Computed values

## CaLaPd4Ga2 (P-6m2, #187), (11-20) surface, 10.9-Å-thick slab
r²SCAN results
surface energy γ: 1.12 J/m²

## Ti2ZnSb3 (P-4m2, #115), neutral Zn-on-Sb antisite defect (5-fold site), 24-atom cell, μi = μi(pure element)
PBEsol results
defect formation enthalpy ΔHf: 1.73 eV